Relaxed structures from a DFT study of an O vacancy holding one H in amorphous SnO2

They can include metastable forms and reference structures, such as a clean host or a free molecule. Learned potentials proposed many of the starting structures, and made any amorphous part.

A periodic cell (HO103Sn52, charge +1), relaxed in r2SCAN:
156
Lattice="12.6216 0 0 0 12.6216 0 0 0 12.6216" pbc="T T T"
O 3.463 1.937 0.135
O 11.275 3.765 0.271
O 8.651 11.669 0.494
Sn 11.729 5.743 0.641
O 7.253 7.207 0.623
Sn 5.453 6.244 0.695
O 12.377 7.678 0.696
O 9.457 8.473 0.762
O 1.147 5.259 1.091
Sn 4.883 10.844 1.137
O 2.972 11.678 1.054
Sn 12.188 2.256 1.222
O 5.373 2.653 1.276
O 11.108 10.689 1.282
O 10.918 0.852 1.507
O 7.76 1.216 1.475
O 4.459 7.754 1.478
Sn 0.136 9.575 1.617
O 6.696 10.184 1.578
O 8.961 3.832 1.801
O 1.366 2.544 1.893
O 5.495 12.575 1.926
Sn 3.926 1.424 2.008
Sn 7.111 3.129 1.989
Sn 7.853 8.548 2.062
O 6.09 5.132 2.218
O 2.008 9.334 2.361
O 0.505 11.46 2.448
Sn 7.625 11.903 2.393
O 11.054 5.901 2.59
Sn 1.811 4.244 2.831
O 8.914 10.101 2.834
Sn 11.189 12.137 2.893
O 3.288 5.761 2.981
Sn 3.205 7.825 2.974
O 11.714 8.59 2.981
O 3.556 3.187 3.115
O 11.632 3.213 3.101
O 4.266 10.31 3.178
Sn 2.362 11.303 3.194
Sn 9.963 4.399 3.409
O 2.982 0.529 3.474
O 6.485 8.193 3.513
O 8.996 7.562 3.562
O 9.219 12.544 3.571
Sn 4.89 4.568 3.756
Sn 12.344 6.951 3.895
O 6.5 3.21 3.954
O 0.602 5.209 4.112
Sn 10.143 9.18 4.167
O 1.56 7.697 4.321
O 6.88 11.323 4.342
O 11.919 0.626 4.501
O 11.371 10.77 4.46
O 8.418 5.08 4.59
Sn 5.602 9.681 4.685
O 4.021 8.23 4.769
O 9.805 3.044 4.903
Sn 7.578 6.941 4.881
Sn 11.822 2.523 5.051
O 5.896 5.851 5.063
O 1.156 2.99 5.198
O 1.613 11.505 5.169
O 11.26 7.797 5.337
Sn 8.489 12.202 5.449
O 3.742 4.618 5.451
H 1.193 5.658 5.54
O 9.061 10.043 5.648
O 7.632 1.36 5.696
Sn 7.808 3.295 5.747
O 4.568 0.01 5.776
O 6.727 8.425 6.024
Sn 12.138 11.794 6.039
Sn 2.541 7.689 6.103
Sn 2.671 0.233 6.322
O 1.568 5.871 6.45
O 8.823 7.156 6.518
Sn 2.29 3.825 6.645
O 10.201 12.444 6.591
O 5.058 10.091 6.685
O 0.674 0.674 6.838
Sn 5.03 5.439 6.842
O 6.075 3.642 6.938
Sn 10.73 6.414 6.914
O 11.289 2.69 7.029
O 3.219 2.067 7.128
O 1.755 9.091 7.074
O 4.087 7.23 7.31
Sn 8.874 9.048 7.328
O 7.597 11.835 7.277
Sn 5.572 11.987 7.318
O 8.575 4.434 7.532
Sn 5.684 8.412 7.822
O 12.387 10.747 7.819
O 6.371 6.38 8.013
O 2.91 11.75 7.966
O 3.726 4.49 8.066
O 10.547 8.176 8.076
O 1.053 3.567 8.182
Sn 12.597 1.855 8.304
Sn 4.8 2.84 8.431
O 8.822 1.856 8.485
O 7.356 9.308 8.511
Sn 9.243 12.575 8.52
O 5.541 1.027 8.58
Sn 10.011 3.438 8.623
O 11.193 5.276 8.632
Sn 1.675 10.314 8.596
O 9.632 10.555 8.579
O 11.212 0.473 9.095
Sn 7.449 5.157 9.23
O 5.459 11.272 9.206
Sn 11.239 9.654 9.317
O 0.376 8.719 9.53
Sn 0.247 4.705 9.701
O 1.102 1.14 9.751
O 11.642 3.02 9.795
O 5.402 8.769 9.8
O 5.953 3.941 9.858
O 1.938 5.742 9.913
O 8.042 6.823 10.092
O 2.814 9.591 10.137
O 8.958 4.196 10.22
O 8.075 12.138 10.25
O 3.984 2.346 10.312
Sn 6.886 10.32 10.271
O 0.927 11.266 10.338
Sn 5.066 0.211 10.432
Sn 12.206 0.049 10.764
Sn 3.959 8.197 11.048
O 10.867 11.198 10.952
O 3.204 12.535 11.011
O 10.815 8.6 11.11
Sn 2.181 1.786 11.289
O 1.335 3.604 11.334
O 12.413 5.986 11.338
O 8.261 9.396 11.326
O 6.281 1.476 11.411
O 5.164 6.714 11.426
Sn 0.322 7.998 11.389
O 9.437 1.903 11.771
Sn 8.772 7.407 11.78
Sn 2.397 10.866 11.774
O 5.93 11.465 11.782
Sn 5.264 3.185 11.861
Sn 2.236 5.331 11.883
O 2.283 7.393 11.932
Sn 8 0.614 12.069
Sn 9.22 3.825 12.214
O 0.437 1.018 12.297
O 3.984 9.698 12.377
O 0.832 9.78 12.382
Sn 9.875 10.214 12.41
O 9.785 5.793 12.478
O 7.141 3.95 12.551
O 4.054 4.707 12.586

A periodic cell (HO103Sn52, charge +1), relaxed in HSE06:
156
Lattice="12.6216 0 0 0 12.6216 0 0 0 12.6216" pbc="T T T"
O 3.379 1.968 0.164
O 11.239 3.775 0.281
O 8.684 11.635 0.478
Sn 11.696 5.76 0.62
O 7.201 7.22 0.69
O 12.39 7.674 0.697
O 9.415 8.464 0.74
Sn 5.373 6.298 0.755
O 1.151 5.283 1.021
O 2.929 11.612 1.091
Sn 12.15 2.271 1.225
O 5.358 2.632 1.225
O 11.121 10.662 1.274
Sn 4.816 10.788 1.303
O 10.941 0.834 1.534
O 7.703 1.147 1.472
O 4.4 7.833 1.52
Sn 0.146 9.571 1.625
O 6.683 10.2 1.593
O 8.925 3.791 1.813
O 1.302 2.59 1.901
O 5.424 12.569 1.893
Sn 3.912 1.419 1.982
Sn 7.087 3.081 1.961
Sn 7.853 8.565 2.086
O 6.025 5.12 2.192
O 1.989 9.349 2.441
Sn 7.666 11.876 2.375
O 0.485 11.45 2.476
O 11.043 5.877 2.588
Sn 1.835 4.298 2.726
O 8.93 10.094 2.829
Sn 11.199 12.131 2.914
O 3.542 3.215 3.05
O 3.302 5.784 2.959
Sn 3.161 7.827 3.029
O 11.723 8.574 2.975
O 11.575 3.195 3.121
Sn 2.32 11.331 3.242
O 4.241 10.341 3.266
O 2.959 0.545 3.439
Sn 9.934 4.383 3.399
O 6.483 8.209 3.521
O 8.978 7.578 3.569
O 9.23 12.514 3.573
Sn 4.887 4.545 3.752
O 6.492 3.208 3.917
Sn 12.324 6.937 3.912
O 0.649 5.227 4.025
Sn 10.157 9.179 4.165
O 6.889 11.31 4.323
O 1.541 7.685 4.368
O 11.903 0.628 4.53
O 11.375 10.772 4.476
O 8.394 5.072 4.573
Sn 5.616 9.667 4.712
O 4.004 8.24 4.786
O 9.801 3.086 4.939
Sn 7.58 6.931 4.885
O 5.894 5.838 5.046
Sn 11.799 2.527 5.064
O 1.614 11.531 5.199
O 1.096 3.009 5.267
O 11.251 7.832 5.318
O 3.759 4.57 5.444
Sn 8.484 12.195 5.44
H 1.258 5.661 5.49
O 7.655 1.366 5.642
O 9.052 10.023 5.639
Sn 7.807 3.291 5.748
O 4.541 0.012 5.826
O 6.705 8.385 6.014
Sn 2.549 7.69 6.131
Sn 12.139 11.798 6.055
Sn 2.662 0.222 6.399
O 1.606 5.86 6.404
O 8.834 7.15 6.506
Sn 2.28 3.821 6.649
O 10.198 12.415 6.579
O 5.109 10.093 6.687
Sn 5.039 5.421 6.823
O 0.675 0.654 6.874
O 6.071 3.624 6.931
Sn 10.748 6.359 6.866
O 11.29 2.667 7.041
O 1.825 9.087 7.13
O 3.198 2.07 7.154
O 4.12 7.215 7.285
Sn 8.931 9.023 7.317
O 7.604 11.864 7.26
Sn 5.594 11.989 7.32
O 8.559 4.401 7.532
Sn 5.715 8.389 7.816
O 12.405 10.733 7.822
O 3.731 4.491 8.043
O 6.379 6.351 8.001
O 2.899 11.731 8.012
O 10.577 8.146 8.073
O 1.045 3.582 8.191
Sn 12.611 1.867 8.311
Sn 4.781 2.847 8.444
O 8.862 1.838 8.452
O 7.396 9.289 8.474
O 9.671 10.539 8.549
Sn 9.297 12.57 8.498
O 5.489 1.027 8.586
Sn 10.016 3.428 8.617
O 11.161 5.253 8.649
Sn 1.671 10.308 8.638
O 11.246 0.468 9.088
Sn 7.457 5.131 9.211
O 5.5 11.274 9.192
Sn 11.252 9.629 9.314
O 0.408 8.752 9.55
Sn 0.206 4.707 9.7
O 1.117 1.143 9.753
O 11.639 3.007 9.791
O 5.947 3.956 9.839
O 5.427 8.777 9.768
O 1.876 5.761 9.883
O 7.996 6.768 10.14
O 8.943 4.159 10.21
O 2.837 9.623 10.171
Sn 6.971 10.346 10.211
O 8.164 12.126 10.186
O 3.965 2.408 10.332
Sn 5.095 0.198 10.431
O 0.965 11.288 10.388
Sn 12.219 0.048 10.761
O 10.891 11.205 10.942
Sn 4.006 8.262 11.057
O 10.892 8.645 11.123
O 3.256 12.56 11.057
Sn 2.171 1.814 11.282
O 1.33 3.628 11.302
O 12.393 6.012 11.334
O 8.296 9.366 11.28
O 6.273 1.518 11.366
Sn 0.347 8.012 11.4
O 5.184 6.798 11.499
O 6.145 11.569 11.707
O 9.341 1.87 11.82
Sn 5.27 3.217 11.835
Sn 2.232 5.349 11.824
Sn 8.654 7.372 11.834
Sn 2.433 10.889 11.796
O 2.321 7.403 11.877
Sn 7.924 0.529 12.04
Sn 9.187 3.795 12.203
O 0.398 1.068 12.273
O 4.129 9.816 12.32
O 0.913 9.751 12.42
Sn 9.91 10.185 12.383
O 4.051 4.745 12.526
O 9.74 5.779 12.476
O 7.135 3.936 12.553

A periodic cell (HO103Sn52, charge +1), relaxed in r2SCAN:
156
Lattice="12.6216 0 0 0 12.6216 0 0 0 12.6216" pbc="T T T"
O 3.584 1.899 0.112
O 4.038 4.547 0.131
O 11.371 3.729 0.217
Sn 11.812 5.717 0.492
O 8.609 11.638 0.52
O 7.009 7.249 0.642
O 1.352 5.429 0.704
O 12.315 7.676 0.736
O 9.313 8.424 0.83
Sn 5.2 6.287 0.914
Sn 4.83 10.846 1.09
O 2.918 11.766 1.106
Sn 12.174 2.26 1.347
O 5.501 2.612 1.324
O 11.003 0.737 1.461
O 7.834 1.223 1.487
O 10.986 10.47 1.507
O 1.451 2.598 1.618
O 6.623 10.199 1.627
O 4.681 8.054 1.694
Sn 0.042 9.396 1.833
O 9.071 3.915 1.91
O 5.509 12.566 1.87
Sn 4.019 1.391 2.012
Sn 7.245 3.161 2.008
Sn 2.27 4.332 2.111
Sn 7.674 8.546 2.131
O 6.198 5.135 2.228
O 11.298 5.764 2.425
Sn 7.606 11.923 2.392
O 1.949 9.333 2.466
O 0.419 11.384 2.488
O 3.643 5.881 2.604
O 8.812 10.046 2.897
Sn 11.13 12.069 2.921
O 3.676 3.22 3.037
Sn 3.257 7.94 3.055
O 4.176 10.434 3.137
O 11.581 3.112 3.159
Sn 2.285 11.386 3.167
O 8.889 7.405 3.361
O 11.793 8.33 3.419
O 2.99 0.593 3.501
Sn 10.057 4.557 3.566
O 1.133 4.906 3.587
O 9.21 12.542 3.566
Sn 5.02 4.559 3.788
Sn 12.56 6.461 3.918
O 6.584 8.466 3.926
O 6.577 3.212 3.978
Sn 10.024 9.106 4.201
O 1.671 7.436 4.317
O 6.812 11.508 4.297
O 11.923 0.588 4.476
H 0.981 3.897 4.466
O 11.295 10.696 4.513
Sn 5.431 10.005 4.676
O 8.426 5.089 4.757
O 9.678 2.964 4.869
Sn 7.696 6.941 4.916
O 3.952 8.45 4.851
O 11.288 5.429 5.045
Sn 11.63 2.447 5.087
O 5.931 5.936 5.077
O 1.576 11.538 5.153
O 0.931 3.172 5.255
O 3.763 4.717 5.387
Sn 8.464 12.248 5.462
O 8.883 10.205 5.625
O 7.54 1.354 5.753
Sn 7.818 3.28 5.798
O 9.867 7.832 5.793
O 4.519 12.158 5.761
Sn 12.106 11.813 6.034
Sn 2.547 7.596 6.194
Sn 2.667 0.222 6.297
Sn 2.264 3.982 6.611
O 1.593 5.901 6.632
O 10.203 12.566 6.567
O 7.437 7.827 6.659
O 5.569 9.889 6.702
O 0.65 0.729 6.808
Sn 5.061 5.423 6.848
O 3.249 2.098 6.898
O 6.054 3.605 6.93
O 11.28 2.698 7.049
Sn 11.575 6.929 6.992
O 1.898 9.132 7.092
O 4.25 7.268 7.265
Sn 8.942 9.134 7.293
O 7.62 11.909 7.348
Sn 5.62 11.871 7.373
O 8.512 4.489 7.573
O 12.363 10.749 7.765
Sn 5.914 8.23 7.996
O 2.858 11.812 7.989
O 3.749 4.448 8.052
O 1.139 3.53 8.185
Sn 12.616 1.88 8.326
O 6.229 6.184 8.286
O 10.416 8.23 8.322
Sn 4.765 2.777 8.402
O 11.355 5.368 8.35
Sn 9.229 0.075 8.521
O 5.46 0.946 8.535
O 8.851 1.986 8.483
Sn 10.077 3.594 8.53
O 9.676 10.705 8.54
Sn 1.612 10.362 8.588
O 7.473 9.342 8.65
O 11.198 0.542 9.126
O 5.417 11.205 9.25
Sn 7.445 5.012 9.345
Sn 11.192 9.804 9.42
O 0.317 8.8 9.517
Sn 0.329 4.807 9.6
O 11.676 3.173 9.741
O 1.979 5.93 9.713
O 1.06 1.17 9.814
O 5.942 3.802 9.945
O 5.479 8.68 9.943
O 2.8 9.811 10.131
O 9.09 4.241 10.226
O 3.988 2.228 10.28
O 7.731 6.688 10.34
Sn 6.924 10.356 10.329
O 8.051 12.175 10.279
Sn 4.956 0.171 10.442
O 0.739 11.27 10.375
Sn 12.116 0.149 10.845
Sn 3.849 8.38 11.005
O 1.571 3.76 11.139
O 10.737 11.335 11.078
O 3.093 12.537 11.064
O 12.314 6.101 11.17
O 10.846 8.751 11.209
Sn 2.165 1.856 11.334
O 6.271 1.353 11.436
Sn 0.232 8.111 11.416
O 8.258 9.367 11.376
Sn 2.549 5.525 11.588
O 4.515 6.613 11.618
O 9.545 1.875 11.767
O 2.148 7.568 11.783
O 5.791 11.362 11.789
Sn 5.331 3.082 11.927
Sn 8.595 7.342 11.916
Sn 2.206 10.94 11.863
Sn 8.067 0.638 12.086
Sn 9.33 3.807 12.223
O 0.44 1.09 12.328
O 7.286 3.797 12.55
O 9.794 5.792 12.478
O 3.759 9.704 12.482
O 0.689 9.851 12.544
Sn 9.854 10.159 12.495

A periodic cell (HO103Sn52, charge +1), relaxed in HSE06:
156
Lattice="12.6216 0 0 0 12.6216 0 0 0 12.6216" pbc="T T T"
O 3.556 1.911 0.115
O 4.067 4.556 0.07
O 11.335 3.751 0.225
Sn 11.791 5.734 0.483
O 8.607 11.633 0.509
O 1.354 5.421 0.695
O 6.996 7.264 0.69
O 12.339 7.677 0.746
O 9.288 8.434 0.825
Sn 5.179 6.299 0.918
Sn 4.834 10.838 1.09
O 2.92 11.716 1.087
Sn 12.139 2.282 1.339
O 5.504 2.602 1.296
O 11.023 0.737 1.487
O 7.82 1.211 1.487
O 11.001 10.482 1.494
O 1.395 2.623 1.623
O 6.626 10.206 1.638
O 4.62 8.037 1.702
Sn 0.05 9.409 1.83
O 5.506 12.562 1.834
O 9.04 3.939 1.932
Sn 4.03 1.389 1.98
Sn 7.236 3.155 1.995
Sn 2.217 4.334 2.131
Sn 7.691 8.57 2.146
O 6.152 5.127 2.21
O 11.277 5.775 2.406
Sn 7.61 11.927 2.389
O 1.941 9.333 2.497
O 0.422 11.377 2.51
O 3.604 5.866 2.614
O 8.828 10.052 2.903
Sn 11.144 12.075 2.936
O 3.659 3.221 2.977
Sn 3.218 7.915 3.067
O 4.18 10.464 3.139
O 11.548 3.119 3.163
Sn 2.291 11.393 3.163
O 2.997 0.594 3.436
O 8.878 7.45 3.432
O 11.782 8.351 3.4
Sn 10.045 4.575 3.572
O 1.088 4.93 3.587
O 9.213 12.527 3.564
Sn 4.989 4.53 3.762
Sn 12.523 6.487 3.902
O 6.544 8.466 3.894
O 6.566 3.222 3.954
Sn 10.033 9.136 4.227
O 1.642 7.431 4.333
O 6.807 11.514 4.282
O 11.902 0.602 4.503
H 0.952 3.925 4.5
O 11.298 10.722 4.527
Sn 5.425 10.015 4.656
O 8.39 5.105 4.754
O 3.924 8.466 4.837
O 9.684 3.017 4.896
Sn 7.598 6.928 4.871
O 11.251 5.479 5.015
O 5.868 5.929 5.045
Sn 11.618 2.463 5.087
O 1.595 11.575 5.148
O 0.905 3.205 5.271
O 3.79 4.612 5.391
Sn 8.468 12.255 5.456
O 8.859 10.225 5.628
O 7.579 1.373 5.724
Sn 7.814 3.295 5.787
O 4.51 12.162 5.804
O 10.038 7.968 5.858
Sn 12.101 11.826 6.053
Sn 2.557 7.593 6.193
Sn 2.662 0.201 6.353
Sn 2.275 3.957 6.625
O 1.686 5.88 6.631
O 7.491 7.822 6.611
O 10.198 12.553 6.575
O 5.598 9.885 6.668
O 0.651 0.717 6.83
Sn 5.055 5.395 6.835
O 3.235 2.077 6.925
O 6.064 3.595 6.927
O 11.285 2.682 7.052
Sn 11.628 6.984 7.083
O 1.916 9.091 7.136
O 4.294 7.258 7.214
Sn 8.983 9.137 7.281
O 7.626 11.948 7.343
Sn 5.645 11.862 7.371
O 8.515 4.448 7.578
O 12.363 10.735 7.762
Sn 5.947 8.215 7.951
O 2.827 11.777 8.013
O 3.77 4.426 8.053
O 1.13 3.528 8.183
O 6.275 6.174 8.224
Sn 12.62 1.878 8.332
Sn 4.782 2.769 8.415
O 11.358 5.351 8.384
O 10.39 8.221 8.395
Sn 9.252 0.068 8.521
O 5.429 0.93 8.539
O 8.892 1.967 8.519
Sn 10.089 3.587 8.533
O 9.689 10.704 8.537
O 7.488 9.331 8.616
Sn 1.591 10.337 8.601
O 11.221 0.528 9.133
O 5.446 11.204 9.236
Sn 7.452 5.004 9.328
O 0.3 8.819 9.543
Sn 11.169 9.793 9.457
Sn 0.326 4.787 9.614
O 11.684 3.156 9.74
O 1.973 5.894 9.725
O 1.079 1.167 9.805
O 5.965 3.789 9.924
O 5.471 8.674 9.88
O 2.793 9.79 10.132
O 9.089 4.243 10.216
O 4.005 2.24 10.295
Sn 6.945 10.346 10.303
O 8.07 12.163 10.278
Sn 4.973 0.153 10.442
O 7.672 6.637 10.397
O 0.775 11.273 10.397
Sn 12.146 0.133 10.835
Sn 3.869 8.376 10.982
O 1.57 3.749 11.142
O 10.762 11.324 11.077
O 3.122 12.534 11.075
O 12.32 6.109 11.182
O 10.872 8.767 11.246
Sn 2.166 1.854 11.326
O 6.269 1.344 11.435
Sn 0.251 8.113 11.433
O 8.272 9.351 11.351
Sn 2.544 5.514 11.591
O 4.528 6.641 11.636
O 2.164 7.557 11.745
O 9.509 1.892 11.8
O 5.818 11.346 11.762
Sn 5.329 3.08 11.907
Sn 8.545 7.338 11.939
Sn 2.24 10.921 11.853
Sn 8.06 0.632 12.084
Sn 9.307 3.824 12.21
O 0.417 1.118 12.302
O 3.811 9.704 12.445
O 7.28 3.792 12.549
O 9.773 5.805 12.464
Sn 9.86 10.159 12.497
O 0.734 9.834 12.554

A periodic cell (HO103Sn52, charge +1), relaxed in r2SCAN:
156
Lattice="12.6216 0 0 0 12.6216 0 0 0 12.6216" pbc="T T T"
O 3.455 1.935 0.107
O 11.257 3.702 0.216
O 8.721 11.626 0.487
Sn 11.739 5.708 0.636
O 12.451 7.619 0.669
O 9.467 8.416 0.739
O 7.195 7.214 0.872
O 1.084 5.004 0.998
Sn 12.154 2.127 1.062
Sn 5.258 6.472 1.072
O 11.158 10.603 1.18
O 2.987 11.611 1.156
O 5.349 2.602 1.309
O 7.685 1.181 1.426
Sn 4.79 10.507 1.446
O 10.839 0.833 1.533
Sn 0.164 9.492 1.599
O 6.766 10.172 1.629
O 4.561 8.365 1.655
O 1.33 2.179 1.826
O 9.003 3.733 1.862
O 5.434 12.403 1.94
Sn 3.916 1.344 1.961
Sn 7.098 3.116 1.998
O 6.168 5.077 2.221
Sn 7.963 8.585 2.165
Sn 7.546 11.945 2.339
O 2.022 9.376 2.382
O 0.452 11.428 2.414
O 3.832 6.12 2.609
O 11.202 5.854 2.666
Sn 11.094 11.994 2.801
Sn 1.494 3.855 2.857
O 9.113 10.053 2.884
O 3.445 3.282 3.018
O 11.876 3.298 3
O 11.828 8.483 3.016
Sn 3.266 8.003 3.176
Sn 2.265 11.355 3.233
Sn 10.014 4.422 3.413
O 2.989 0.559 3.516
O 4.167 10.304 3.467
O 9.173 12.518 3.515
O 9.068 7.473 3.61
O 6.572 8.202 3.602
Sn 4.848 4.593 3.694
O 1.32 5.588 3.683
O 6.432 3.171 3.963
Sn 12.577 6.908 4.011
Sn 10.265 9.068 4.215
O 6.903 11.262 4.347
O 11.939 0.519 4.361
O 11.411 10.714 4.445
O 1.629 7.96 4.488
O 8.469 4.989 4.647
O 9.914 2.941 4.751
Sn 5.653 9.63 4.818
Sn 11.844 2.379 4.868
Sn 7.63 6.89 4.922
O 1.06 3.214 5.004
O 4.154 8.114 4.958
O 5.986 5.774 5.065
O 1.596 11.563 5.202
O 3.687 4.852 5.359
O 11.407 7.764 5.399
Sn 8.508 12.138 5.401
O 9.127 9.971 5.649
O 7.691 1.338 5.652
Sn 7.719 3.269 5.727
O 4.598 0.054 5.803
Sn 12.182 11.764 5.991
O 6.816 8.383 6.115
Sn 2.696 0.322 6.295
Sn 2.529 7.612 6.27
Sn 2.187 4.098 6.534
O 8.912 7.085 6.512
O 10.246 12.462 6.503
O 1.424 5.989 6.611
O 0.598 0.832 6.663
Sn 5.05 5.471 6.818
O 5.146 10.102 6.761
O 11.354 2.888 6.922
O 6.002 3.62 6.906
Sn 10.82 6.371 6.894
O 3.11 2.224 6.97
H 11.73 3.793 6.982
O 2.149 9.282 7.066
O 7.637 11.825 7.242
Sn 8.91 8.976 7.327
Sn 5.609 12.014 7.329
O 4.135 7.214 7.447
O 8.523 4.358 7.592
O 12.479 10.739 7.77
Sn 5.725 8.398 7.887
O 3.686 4.547 7.994
O 6.439 6.362 7.989
O 2.877 11.921 7.994
O 0.982 3.625 8.087
O 10.595 8.097 8.088
Sn 0.034 1.859 8.275
O 8.894 1.795 8.392
Sn 4.678 2.861 8.382
Sn 9.312 12.509 8.447
O 5.498 1.068 8.54
O 7.424 9.293 8.54
O 9.747 10.505 8.473
O 11.165 5.183 8.616
Sn 1.764 10.364 8.61
Sn 9.923 3.408 8.764
O 11.285 0.458 8.955
O 5.481 11.284 9.212
Sn 7.399 5.124 9.257
Sn 11.332 9.607 9.266
O 0.482 8.677 9.456
O 1.151 1.097 9.679
Sn 0.243 4.7 9.713
O 11.65 2.957 9.755
O 5.862 3.98 9.847
O 5.474 8.739 9.852
O 1.919 5.748 9.956
O 8.2 12.099 10.134
O 7.926 6.755 10.213
O 2.853 9.604 10.167
O 3.945 2.353 10.265
O 8.899 4.172 10.297
Sn 6.962 10.348 10.256
Sn 5.104 0.252 10.418
O 0.958 11.234 10.351
Sn 12.21 0.002 10.662
O 10.83 11.236 10.861
O 3.246 12.535 11.022
Sn 4.009 8.252 11.103
O 10.991 8.69 11.098
Sn 2.199 1.761 11.238
O 1.323 3.556 11.246
O 6.299 1.577 11.329
O 12.342 5.982 11.3
Sn 0.395 7.973 11.348
O 8.277 9.312 11.311
O 9.388 1.825 11.744
O 6.235 11.663 11.701
O 5.207 6.888 11.776
Sn 2.456 10.888 11.813
Sn 5.272 3.233 11.878
Sn 2.246 5.268 11.908
Sn 7.934 0.502 12.007
Sn 8.544 7.291 11.951
O 2.348 7.361 11.964
O 0.418 0.954 12.196
O 4.223 9.93 12.217
Sn 9.206 3.734 12.279
Sn 9.904 10.145 12.321
O 0.952 9.721 12.394
O 7.173 3.866 12.599
O 4.068 4.723 12.551
O 9.734 5.735 12.566

A periodic cell (HO103Sn52, charge +1), relaxed in HSE06:
156
Lattice="12.6216 0 0 0 12.6216 0 0 0 12.6216" pbc="T T T"
O 3.431 1.907 0.108
O 11.234 3.717 0.228
O 8.715 11.629 0.477
Sn 11.738 5.717 0.629
O 12.45 7.626 0.676
O 9.444 8.437 0.733
O 7.187 7.237 0.889
Sn 12.141 2.142 1.04
O 1.079 5.018 0.98
Sn 5.252 6.508 1.098
O 2.984 11.567 1.147
O 11.163 10.614 1.188
O 5.342 2.599 1.281
O 7.667 1.174 1.433
Sn 4.789 10.509 1.455
O 10.864 0.847 1.573
Sn 0.17 9.512 1.602
O 6.765 10.184 1.645
O 4.545 8.386 1.673
O 1.297 2.21 1.809
Sn 3.933 1.339 1.935
O 8.973 3.748 1.861
O 5.432 12.401 1.917
Sn 7.08 3.116 1.979
O 6.129 5.074 2.195
Sn 7.961 8.599 2.177
Sn 7.549 11.946 2.339
O 2.004 9.389 2.435
O 0.455 11.432 2.434
O 3.833 6.15 2.624
O 11.176 5.863 2.655
Sn 1.489 3.865 2.838
Sn 11.114 12.007 2.822
O 9.117 10.049 2.886
O 3.435 3.309 2.983
O 11.865 3.317 2.995
O 11.83 8.506 3.009
Sn 3.259 8.022 3.189
Sn 2.274 11.37 3.236
Sn 10.004 4.427 3.393
O 3 0.566 3.459
O 4.178 10.33 3.47
O 9.177 12.496 3.513
O 9.05 7.493 3.618
O 6.572 8.219 3.608
Sn 4.837 4.595 3.682
O 1.251 5.571 3.674
O 6.427 3.191 3.937
Sn 12.56 6.928 3.993
Sn 10.264 9.081 4.215
O 6.909 11.273 4.35
O 11.92 0.538 4.401
O 1.635 7.915 4.492
O 11.409 10.73 4.459
O 8.459 4.992 4.637
Sn 11.852 2.408 4.849
O 9.945 2.996 4.759
Sn 5.657 9.637 4.818
Sn 7.627 6.898 4.925
O 1.068 3.207 5.004
O 4.139 8.153 4.956
O 5.985 5.778 5.054
O 1.608 11.595 5.198
O 3.71 4.807 5.36
O 11.39 7.772 5.367
Sn 8.514 12.155 5.398
O 7.745 1.375 5.615
Sn 7.708 3.292 5.711
O 9.124 9.968 5.651
O 4.574 0.052 5.849
Sn 12.184 11.77 6.006
O 6.8 8.372 6.107
Sn 2.539 7.599 6.27
Sn 2.685 0.299 6.365
Sn 2.198 4.078 6.54
O 8.908 7.094 6.505
O 10.242 12.433 6.513
O 1.483 5.968 6.612
O 0.614 0.795 6.711
Sn 5.062 5.457 6.807
O 5.179 10.104 6.759
O 11.378 2.868 6.912
O 6.008 3.611 6.893
Sn 10.814 6.339 6.862
O 3.105 2.209 6.999
H 11.747 3.77 6.979
O 2.128 9.234 7.103
O 7.642 11.866 7.232
Sn 8.93 8.97 7.32
Sn 5.626 12.008 7.333
O 4.166 7.207 7.408
O 8.511 4.342 7.602
O 12.476 10.723 7.773
Sn 5.741 8.386 7.878
O 3.708 4.532 7.98
O 6.436 6.342 7.994
O 2.86 11.871 8.023
O 0.974 3.618 8.081
O 10.599 8.089 8.075
Sn 0.035 1.857 8.284
O 8.943 1.787 8.403
Sn 4.684 2.858 8.391
Sn 9.336 12.507 8.448
O 7.437 9.282 8.524
O 9.75 10.497 8.48
O 5.464 1.056 8.55
O 11.153 5.169 8.641
Sn 1.745 10.33 8.628
Sn 9.929 3.417 8.764
O 11.303 0.443 8.964
O 5.517 11.286 9.206
Sn 7.403 5.116 9.256
Sn 11.318 9.582 9.27
O 0.475 8.696 9.487
O 1.156 1.096 9.684
O 11.65 2.946 9.744
Sn 0.224 4.687 9.711
O 5.88 3.962 9.834
O 5.476 8.734 9.835
O 1.898 5.706 9.941
O 8.224 12.1 10.128
O 2.86 9.6 10.177
Sn 6.997 10.353 10.234
O 3.942 2.371 10.275
O 8.894 4.162 10.293
O 7.89 6.721 10.263
Sn 5.11 0.233 10.42
O 0.987 11.234 10.373
Sn 12.231 12.604 10.655
O 10.853 11.225 10.87
O 3.264 12.533 11.029
Sn 4.022 8.262 11.102
O 11.001 8.696 11.107
Sn 2.198 1.764 11.233
O 6.28 1.563 11.338
O 1.307 3.544 11.25
O 12.349 5.991 11.305
O 8.293 9.315 11.295
Sn 0.395 7.978 11.367
O 6.263 11.658 11.671
O 9.356 1.841 11.78
O 5.183 6.9 11.814
Sn 2.479 10.88 11.813
Sn 5.266 3.235 11.855
Sn 2.233 5.257 11.883
O 2.348 7.348 11.909
Sn 7.926 0.502 12.006
Sn 8.528 7.299 11.968
O 0.389 0.974 12.175
O 4.243 9.926 12.22
Sn 9.188 3.751 12.276
Sn 9.911 10.153 12.326
O 0.984 9.709 12.413
O 4.05 4.707 12.493
O 7.163 3.856 12.591
O 9.728 5.746 12.561
